First-principles data

## amorphous SiO2 with 4.1 F per nm², surface Si atom (bonded to F and 2 O, and to C of the adsorbate; 1.2 Å below the adsorbate-free surface's top heavy atom) beside reacted AlMe2Cl (split into CH3AlCl (on O) and CH3 (on Si)), coverage 0.69 per nm²
PBEsol ΔSCF on r2SCAN+rVV10 geometries results
remark: its lab check passed, but had no case like this; one small patch, and a learned potential made the glass; the surface is metastable, as it has a lower form; other products may be lower
Si 2p3/2 core-level binding energy (CLBE, from the surface's pre-adsorption vacuum level, aligned to one measured peak): 108.81 eV
Si 2p3/2 binding energy shift relative to the substrate peak: -0.44 eV

## bare Si(100), with buckled dimers (p(2×2)), Si atom (bonded to 3 Cl and Si) of intact adsorbed Si2Cl6, coverage 0.85 per nm²
r2SCAN ΔSCF on r2SCAN+rVV10 geometries results
remark: its lab check passed, but had no case like this; at best metastable, as a reacted form is lower; less sure, as electrons probably drifted into a level that the hole pulls down
Si 2p3/2 core-level binding energy (CLBE, from the surface's pre-adsorption vacuum level, aligned to one measured peak): 107.10 eV
Si 2p3/2 binding energy shift relative to the substrate peak: 2.86 eV
final-state component of the Si 2p3/2 CLS (referenced to the substrate line): 0.98 eV